Relaxed structures from a DFT study of one B atom on free-standing monolayer h-BN with a 21.8° tilt boundary of pentagons and heptagons, with B-B bonds; the relaxed defect's two sides differ

They can include metastable forms, forms that only their symmetry keeps from distorting, and reference structures, such as a clean host or a free molecule. Many lattices were held, and may come from another functional. Learned potentials proposed many of the starting structures, and made any amorphous part.

A sheet (49 B and 48 N atoms, net moment 1 μB), relaxed in r2SCAN+rVV10:
97
Lattice="13.2462 0 0 0 19.3225 0 0 0 14" pbc="T T F"
N 3.406 9.67 5.194
N 10.018 9.68 5.154
B 10.878 8.564 5.263
N 12.256 8.948 5.325
B 4.276 10.778 5.333
B 4.26 8.56 5.354
N 5.634 8.952 5.407
N 5.649 10.384 5.394
N 12.263 10.379 5.381
B 10.888 10.776 5.353
N 10.379 7.279 5.516
B 2.016 9.666 5.487
B 8.634 9.672 5.483
N 3.758 7.277 5.621
B 0.022 7.994 5.637
B 6.645 7.985 5.644
N 8.055 8.313 5.631
N 3.797 12.067 5.591
B 8.955 7.152 5.711
N 1.433 8.315 5.672
N 1.454 11.018 5.671
N 8.075 11.023 5.727
B 0.04 11.324 5.692
B 6.668 11.343 5.695
N 10.405 12.045 5.701
B 2.336 7.157 5.803
B 2.372 12.172 5.79
B 4.725 6.268 5.922
B 11.35 6.301 5.898
N 6.138 6.612 5.861
N 12.769 6.631 5.892
B 8.986 12.175 5.898
N 6.189 12.719 5.928
B 4.779 13.06 5.931
N 8.474 5.829 6.042
N 12.798 12.671 6.016
B 7.062 5.54 6.115
B 11.384 13.008 6.097
N 1.863 5.841 6.168
N 1.911 13.478 6.176
N 4.237 4.962 6.298
N 10.857 5.025 6.323
B 0.45 5.581 6.254
N 8.526 13.49 6.298
B 7.116 13.776 6.284
N 4.311 14.364 6.307
N 6.584 4.199 6.426
B 2.806 4.772 6.436
B 9.423 4.789 6.359
B 0.497 13.709 6.352
B 2.878 14.535 6.431
B 5.178 3.889 6.534
N 10.907 14.267 6.6
N 6.661 15.119 6.599
B 5.252 15.431 6.607
B 7.517 3.154 6.735
B 11.804 4.026 6.734
N 13.223 4.281 6.688
B 9.479 14.528 6.668
N 8.931 3.493 6.752
N 4.707 2.552 6.872
N 2.327 3.483 6.876
N 0.037 14.975 6.862
N 2.413 15.81 6.875
N 4.78 16.771 6.916
B 5.627 1.411 7.027
N 7.037 1.792 7.014
B 0.909 3.225 7.037
B 11.869 15.238 7.035
B 7.593 16.159 6.978
B 3.281 2.423 7.102
N 9.015 15.842 7.091
B 1.009 16.01 7.123
B 3.35 16.883 7.111
B 5.686 17.92 7.103
N 5.097 0.002 7.191
B 9.892 2.523 7.182
N 11.314 2.765 7.195
N 7.109 17.529 7.207
B 8.033 0.841 7.377
B 3.65 19.32 7.43
N 2.794 1.163 7.527
N 9.395 1.248 7.536
N 0.413 1.917 7.503
B 9.998 16.829 7.543
N 2.842 18.135 7.528
B 8.113 18.5 7.506
B 12.216 1.737 7.628
N 11.408 16.467 7.639
N 0.546 17.265 7.642
B 1.377 0.84 7.67
B 1.433 18.403 7.713
B 10.252 0.141 7.818
N 9.53 18.178 7.76
N 11.642 0.488 8.11
B 12.424 17.379 8.092
B 12.328 18.835 8.846

A sheet (49 B and 48 N atoms, net moment 1 μB), relaxed in r2SCAN+rVV10:
97
Lattice="13.2462 0 0 0 19.3225 0 0 0 14" pbc="T T F"
N 3.39 9.661 5.102
N 10.013 9.661 5.099
B 4.252 8.552 5.232
B 10.876 8.552 5.221
B 4.252 10.77 5.228
B 10.876 10.769 5.224
N 5.625 8.946 5.283
N 12.249 8.945 5.269
N 5.625 10.377 5.28
N 12.249 10.377 5.272
N 10.385 7.26 5.439
B 1.994 9.661 5.355
B 8.618 9.661 5.358
N 3.761 12.064 5.445
N 10.385 12.061 5.446
N 3.761 7.26 5.453
B 0.019 7.971 5.49
B 6.642 7.974 5.506
N 1.428 8.294 5.505
N 8.051 8.296 5.511
N 1.429 11.029 5.502
N 8.051 11.025 5.513
B 6.642 11.348 5.504
B 0.02 11.351 5.491
B 2.336 7.129 5.593
B 8.96 7.133 5.594
B 2.336 12.194 5.587
B 8.959 12.188 5.599
B 4.735 6.247 5.726
B 11.36 6.245 5.702
N 6.147 6.595 5.696
N 12.773 6.588 5.67
N 6.147 12.728 5.692
N 12.773 12.733 5.673
B 4.735 13.076 5.718
B 11.359 13.076 5.708
B 0.456 5.508 5.903
B 7.078 5.52 5.939
N 1.868 5.787 5.861
N 8.49 5.796 5.874
N 1.868 13.536 5.854
N 8.49 13.526 5.878
B 0.456 13.815 5.902
B 7.078 13.803 5.938
N 4.254 4.928 6.044
N 10.879 4.926 6.021
N 4.254 14.396 6.035
N 10.879 14.394 6.028
B 2.82 4.72 6.111
B 9.444 4.728 6.109
B 2.82 14.604 6.103
B 9.443 14.593 6.115
N 6.609 4.177 6.235
N 13.236 4.158 6.176
N 6.609 15.146 6.232
N 13.235 15.164 6.176
B 5.203 3.865 6.295
B 11.828 3.86 6.26
B 5.203 15.459 6.289
B 11.828 15.461 6.265
B 0.922 3.108 6.495
B 7.544 3.128 6.538
N 2.343 3.41 6.48
N 8.965 3.423 6.482
N 2.343 15.913 6.474
N 8.965 15.898 6.488
B 0.922 16.214 6.494
B 7.544 16.194 6.54
N 4.739 2.528 6.612
N 11.363 2.529 6.591
N 4.739 16.796 6.607
N 11.363 16.792 6.597
B 5.653 1.397 6.825
B 12.273 1.399 6.817
N 0.438 1.766 6.843
B 3.317 2.399 6.814
B 9.938 2.405 6.791
B 3.316 16.925 6.809
B 9.938 16.916 6.797
N 0.437 17.556 6.848
B 5.653 17.926 6.824
B 12.272 17.923 6.822
N 7.062 1.782 6.861
N 7.062 17.541 6.863
N 5.1 0 6.982
N 11.73 0 7.006
B 10.285 0 7.243
B 8.057 0.83 7.219
B 8.057 18.493 7.221
B 3.668 0 7.273
N 9.457 1.18 7.287
N 9.457 18.142 7.29
N 2.849 1.182 7.361
N 2.848 18.141 7.36
B 1.422 0.94 7.489
B 1.422 18.386 7.489
B 1.022 0.004 8.901

A sheet (49 B and 48 N atoms, net moment 1 μB), relaxed in r2SCAN+rVV10:
97
Lattice="13.2462 0 0 0 19.3225 0 0 0 14" pbc="T T F"
N 10.004 9.614 5.636
N 3.392 9.621 5.674
N 12.255 10.329 5.83
B 4.262 10.733 5.801
B 10.878 10.721 5.767
B 4.248 8.518 5.872
B 10.863 8.516 5.875
N 5.625 8.911 5.908
N 12.242 8.9 5.901
N 5.636 10.343 5.862
B 2.009 9.624 6.009
B 8.624 9.636 5.992
B 6.654 11.31 6.135
N 3.783 12.019 6.08
N 10.394 12 6.071
N 3.746 7.252 6.215
N 1.443 10.968 6.185
N 8.063 10.994 6.155
B 0.029 11.27 6.171
N 10.363 7.276 6.296
B 0.009 7.983 6.301
B 6.632 7.971 6.253
N 1.423 8.293 6.266
N 8.04 8.301 6.265
B 2.365 12.114 6.317
B 8.974 12.146 6.268
B 2.326 7.148 6.443
N 6.174 12.686 6.356
B 4.764 13.016 6.413
N 6.129 6.614 6.547
B 8.94 7.164 6.49
N 12.788 12.614 6.477
B 11.371 12.947 6.506
B 4.717 6.269 6.587
N 8.511 13.474 6.619
N 12.75 6.667 6.716
B 7.101 13.759 6.653
B 11.33 6.355 6.801
N 1.909 13.401 6.754
N 4.301 14.307 6.839
B 7.048 5.576 6.935
N 1.852 5.866 6.906
N 8.457 5.88 6.947
B 0.491 13.633 6.867
B 9.465 14.519 6.939
N 4.231 4.981 7.009
N 10.886 14.211 6.969
B 2.876 14.454 7.033
N 6.644 15.105 6.972
B 12.359 19.058 6.982
B 0.44 5.636 7.095
B 5.236 15.394 7.086
B 2.801 4.802 7.16
N 9.001 15.865 7.245
B 7.578 16.173 7.247
B 5.169 3.913 7.275
N 6.573 4.244 7.27
N 0.028 14.91 7.322
B 11.855 15.207 7.3
B 9.399 4.879 7.391
N 10.832 5.146 7.391
N 4.769 16.731 7.431
B 12.438 17.51 7.415
N 4.697 2.561 7.529
N 2.42 15.714 7.525
N 11.397 16.548 7.478
B 9.995 16.891 7.503
N 7.1 17.544 7.519
N 2.322 3.515 7.582
N 13.212 4.372 7.617
B 1.003 15.935 7.634
B 5.668 17.904 7.559
B 5.617 1.417 7.672
B 3.262 2.424 7.675
B 7.495 3.215 7.654
B 3.342 16.826 7.661
N 5.084 19.311 7.704
N 7.017 1.829 7.819
B 0.909 3.283 7.797
N 8.899 3.585 7.81
B 11.788 4.154 7.79
N 9.538 18.22 7.817
B 8.105 18.521 7.817
N 11.649 0.485 7.928
N 2.754 1.127 7.908
N 0.523 17.258 7.892
B 3.625 19.293 7.87
B 1.334 0.821 8.013
N 2.824 18.104 7.98
B 1.407 18.384 8.002
B 10.252 0.15 8.096
B 8.023 0.856 8.081
N 0.405 1.946 8.087
B 12.208 1.795 8.156
B 9.865 2.594 8.186
N 11.29 2.887 8.242
N 9.38 1.26 8.364

A sheet (49 B and 48 N atoms, net moment 1 μB), relaxed in r2SCAN+rVV10:
97
Lattice="13.2462 0 0 0 19.3225 0 0 0 14" pbc="T T F"
N 3.392 9.646 5.817
N 10.011 9.644 5.806
B 4.254 10.758 5.943
B 10.874 10.755 5.929
B 4.255 8.541 5.968
B 10.875 8.54 5.951
N 5.628 8.934 6.018
N 12.25 8.933 5.991
N 5.627 10.364 6.001
N 12.248 10.364 5.975
B 8.62 9.648 6.091
B 1.998 9.652 6.082
N 3.764 7.253 6.217
N 10.386 7.253 6.21
B 0.021 7.971 6.242
N 1.429 11.012 6.226
N 8.051 11.007 6.25
B 0.019 11.334 6.212
B 6.642 11.333 6.238
N 3.762 12.048 6.162
N 10.382 12.042 6.167
B 6.644 7.968 6.267
N 1.431 8.288 6.254
N 8.053 8.287 6.271
B 2.336 12.179 6.309
B 8.959 12.169 6.337
B 0.996 0.654 6.443
B 2.34 7.13 6.362
B 8.961 7.13 6.376
N 6.147 12.709 6.431
N 12.769 12.709 6.407
B 4.735 13.061 6.446
B 11.357 13.052 6.449
B 4.738 6.248 6.516
B 11.361 6.25 6.501
N 6.15 6.594 6.485
N 12.773 6.594 6.458
N 1.866 13.515 6.576
N 8.489 13.5 6.637
B 0.454 13.789 6.641
B 0.46 5.528 6.71
N 1.871 5.792 6.657
N 8.493 5.8 6.69
B 7.077 13.78 6.693
B 7.079 5.523 6.752
N 4.255 14.38 6.754
N 10.874 14.361 6.793
B 2.817 14.594 6.792
B 2.826 4.73 6.917
B 9.444 4.738 6.944
N 4.257 4.935 6.861
N 10.883 4.937 6.854
B 9.441 14.565 6.881
N 13.228 15.128 6.929
N 13.237 4.18 6.999
N 6.61 15.12 6.992
B 5.205 15.441 7.023
B 11.825 15.427 7.025
B 5.206 3.871 7.122
B 11.829 3.876 7.09
N 6.612 4.186 7.063
N 2.339 15.913 7.086
B 0.914 16.204 7.159
B 0.937 3.148 7.25
N 2.345 3.417 7.278
N 8.968 3.438 7.327
N 8.962 15.868 7.256
B 7.542 16.17 7.297
N 4.747 16.784 7.31
N 4.744 2.537 7.442
N 11.365 2.541 7.426
B 7.546 3.137 7.368
N 11.354 16.758 7.353
B 3.312 16.945 7.367
N 0.417 17.542 7.444
B 12.224 1.378 7.549
N 0.45 1.747 7.472
B 9.934 16.889 7.547
B 5.655 17.917 7.546
B 12.27 17.89 7.502
B 5.663 1.397 7.624
B 3.322 2.397 7.644
B 9.932 2.41 7.614
N 7.063 17.522 7.607
B 1.431 18.57 7.593
N 5.125 0.001 7.726
N 7.07 1.788 7.668
N 2.834 18.207 7.729
N 11.715 19.312 7.688
B 3.677 0.01 7.927
B 8.056 0.816 7.985
N 9.454 18.129 8.011
B 8.053 18.477 7.956
B 10.277 19.305 7.958
N 9.458 1.165 8.051
B 1.44 0.814 8.157
N 2.862 1.186 8.193

A sheet (49 B and 48 N atoms, net moment 1 μB), relaxed in r2SCAN+rVV10:
97
Lattice="13.2462 0 0 0 19.3225 0 0 0 14" pbc="T T F"
N 10.016 9.601 5.632
N 3.404 9.611 5.675
B 10.89 10.711 5.741
N 12.266 10.319 5.814
B 4.274 10.723 5.791
B 4.261 8.51 5.879
B 10.876 8.508 5.893
N 5.637 8.903 5.909
N 12.254 8.892 5.914
N 5.647 10.335 5.853
B 2.02 9.617 6.008
B 8.636 9.629 5.985
N 10.404 11.996 6.017
N 8.075 10.989 6.127
B 0.041 11.266 6.139
B 6.666 11.305 6.111
N 3.795 12.012 6.056
N 3.759 7.247 6.232
N 1.454 10.963 6.166
B 8.985 12.145 6.218
N 10.376 7.275 6.332
B 0.021 7.98 6.321
B 6.645 7.966 6.262
N 1.436 8.289 6.279
N 8.053 8.297 6.276
B 2.375 12.11 6.285
N 6.185 12.683 6.322
N 12.799 12.616 6.413
B 4.775 13.013 6.379
B 11.381 12.952 6.432
B 2.34 7.145 6.464
B 8.953 7.162 6.518
B 4.731 6.267 6.606
N 6.143 6.611 6.564
N 8.522 13.477 6.554
B 7.112 13.76 6.602
N 1.918 13.405 6.697
B 11.343 6.356 6.84
N 12.764 6.667 6.75
B 0.5 13.643 6.786
N 4.311 14.308 6.794
N 1.866 5.867 6.934
N 10.897 14.226 6.869
B 9.476 14.528 6.851
N 6.654 15.107 6.919
B 12.347 19.106 6.893
N 4.245 4.981 7.033
B 7.063 5.576 6.96
N 8.471 5.88 6.983
B 2.885 14.459 6.971
B 5.247 15.396 7.038
B 0.454 5.637 7.129
B 2.816 4.804 7.188
N 0.036 14.932 7.202
B 11.866 15.23 7.172
N 9.012 15.875 7.157
B 7.588 16.178 7.182
B 5.184 3.914 7.295
N 6.588 4.243 7.293
N 11.408 16.574 7.327
B 12.444 17.544 7.272
B 9.412 4.88 7.43
N 10.845 5.147 7.434
N 2.425 15.727 7.441
N 4.78 16.734 7.382
B 10.006 16.905 7.399
N 4.712 2.562 7.545
B 1.008 15.958 7.514
N 7.111 17.547 7.468
B 5.68 17.905 7.521
N 2.337 3.518 7.611
B 3.351 16.831 7.597
B 5.631 1.416 7.676
B 3.279 2.427 7.697
B 7.509 3.213 7.678
N 13.226 4.373 7.653
N 5.098 19.311 7.688
N 7.031 1.827 7.832
B 0.924 3.284 7.822
N 8.913 3.583 7.843
B 11.802 4.152 7.826
N 0.528 17.284 7.752
N 9.549 18.225 7.751
B 8.116 18.522 7.776
N 11.661 0.485 7.895
N 2.772 1.13 7.92
N 2.833 18.106 7.926
B 1.417 18.396 7.923
B 3.64 19.294 7.854
B 1.352 0.824 7.998
B 10.265 0.146 8.064
B 8.037 0.85 8.078
N 0.419 1.943 8.09
B 12.222 1.788 8.155
B 9.879 2.586 8.209
N 11.305 2.879 8.267
N 9.395 1.249 8.368

A sheet (48 B and 48 N atoms), relaxed in r2SCAN+rVV10:
96
Lattice="13.2462 0 0 0 19.3225 0 0 0 14" pbc="T T F"
N 3.399 9.662 5.892
N 10.023 9.662 5.892
B 4.263 8.554 6.027
B 10.886 8.554 6.027
B 4.263 10.77 6.03
B 10.886 10.77 6.031
N 5.636 8.946 6.075
N 12.259 8.947 6.077
N 5.636 10.377 6.077
N 12.259 10.377 6.079
B 2.007 9.662 6.171
B 8.63 9.662 6.169
N 3.772 7.266 6.272
N 10.395 7.265 6.271
B 0.03 7.979 6.324
B 6.653 7.979 6.322
N 1.439 8.301 6.335
N 8.062 8.301 6.333
N 1.439 11.022 6.339
N 8.062 11.022 6.336
B 0.03 11.343 6.329
B 6.652 11.344 6.326
N 3.772 12.058 6.277
N 10.395 12.057 6.278
B 2.347 7.14 6.433
B 8.97 7.14 6.431
B 2.347 12.182 6.439
B 8.97 12.183 6.437
N 6.159 6.604 6.53
N 12.782 6.604 6.531
N 6.158 12.719 6.536
N 12.782 12.718 6.539
B 4.746 6.258 6.565
B 11.369 6.258 6.564
B 4.746 13.064 6.571
B 11.369 13.064 6.572
N 1.878 5.809 6.734
N 8.501 5.808 6.731
N 1.878 13.514 6.742
N 8.501 13.514 6.739
B 0.467 5.532 6.793
B 7.089 5.532 6.792
B 0.466 13.79 6.801
B 7.089 13.79 6.799
N 4.266 4.946 6.909
N 10.889 4.946 6.905
N 4.266 14.376 6.916
N 10.889 14.376 6.915
B 2.831 4.744 6.985
B 9.454 4.743 6.981
B 2.83 14.578 6.992
B 9.453 14.579 6.991
N 6.621 4.194 7.099
N 13.244 4.194 7.098
N 6.621 15.129 7.106
N 13.244 15.129 7.107
B 5.216 3.884 7.164
B 11.839 3.883 7.161
B 5.216 15.439 7.17
B 11.839 15.439 7.17
B 0.931 3.142 7.399
B 7.555 3.141 7.398
N 2.352 3.44 7.355
N 8.975 3.439 7.352
N 2.352 15.883 7.361
N 8.975 15.883 7.361
B 0.931 16.181 7.406
B 7.554 16.181 7.406
N 4.752 2.548 7.478
N 11.375 2.547 7.474
N 4.752 16.775 7.483
N 11.375 16.775 7.484
B 9.949 2.417 7.648
B 5.662 1.406 7.67
B 12.285 1.406 7.669
N 0.448 1.791 7.705
N 7.071 1.791 7.705
B 3.326 2.417 7.651
B 3.325 16.906 7.656
B 9.948 16.906 7.656
N 0.448 17.532 7.71
N 7.071 17.532 7.71
B 5.662 17.917 7.674
B 12.285 17.917 7.674
N 5.113 0.001 7.811
N 11.736 0 7.811
B 3.673 0.001 8.046
B 10.297 0.001 8.046
B 1.443 0.831 8.039
B 8.066 0.831 8.039
B 1.443 18.493 8.041
B 8.066 18.493 8.042
N 2.842 1.179 8.104
N 9.465 1.178 8.103
N 2.842 18.145 8.107
N 9.466 18.145 8.108
